Simulation summary

orthorhombic NiPt2Zn8 (Immm) | r2SCAN | avg. Bader charge (Ni) -0.34 e | avg. Bader charge (Pt) -1.14 e | avg. Bader charge (Zn) 0.33 e
tetragonal Hf3Fe2Rh (P4/mmm) | r2SCAN | avg. Bader charge (Hf) 1.37 e | avg. Bader charge (Fe) -1.28 e | avg. Bader charge (Rh) -1.55 e